Calculated properties

rev-vdW-DF2 gives the reaction RhCl3* → RhCl2* + Cl* on Si-terminated MnP-type RhSi(011) (axes b < a < c) precovered with 7.6 Cl per nm² (surface cell area 1.58 nm²) (remark: the layer rearranges into a higher form than its reference, and a lower one may exist) a Rh-Cl distance in the transition state (breaking bond) of 2.90 Å, a magnitude of the transition state's imaginary frequency (rigid slab) of 86 cm-1, a net Bader charge on the adsorbate in the transition state of -1.48 e and a zero-point correction to the forward barrier of -0.01 eV.